When the reaction Hf(NMe2)4 → C8H23HfN4* + H* (by C-H scission; Hf(NMe2)4 = tetrakis(dimethylamido)hafnium) at a full inhibitor layer of (dimethylamino)trimethylsilane (bound by SiMe3(NMe2) → SiC5H14N* + ½ H2; 2.2 per nm²) on clean (10$\bar{1}$0) surface of ruthenium (supercell area 0.92 nm², p$_{gas}$ = 10 Pa) is calculated with transition-state theory on rev-vdW-DF2//r2SCAN+rVV10 (remark: not checked against measurements; assumes that the H is carried off; crowded by its periodic images; its electronic state is in doubt; r2SCAN+rVV10's magnetism here may be an artefact; with estimated vibrations), the log10(r$_{net}$ / s⁻¹) per site at 150 °C, competing reactions neglected is -5.3, the log10(r$_{net}$ / s⁻¹) per site at 250 °C, competing reactions neglected is -5.6 and the log10(r$_{net}$ / s⁻¹) per site at 350 °C, competing reactions neglected is -5.8.